First-principles data

Calculations on [InCl(H2O)5]²⁺ dissolved in water (octahedral, singlet) with B3LYP-D4/C-PCM with no outer waters yield a bond length from In to Cl of 2.402 Å, a shortest bond length from In to water of 2.226 Å and a longest bond length from In to water of 2.236 Å.